DFT results

Calculations on tetragonal Ge2LaMn2 [I4/mmm, no. 139] with r2SCAN yield a formation energy of -0.7 eV/atom.
With r2SCANh, we obtain for Be2TeS [I-42d] a formation energy of -0.8 eV/atom.
With r2SCAN, we obtain for orthorhombic Bi2CoTb5 [Pnma, no. 62] a formation energy of -0.7 eV/atom.
Calculations on monoclinic CuLiSe2 [P21/c, no. 14] with r2SCAN+rVV10 yield a formation energy of -0.5 eV/atom.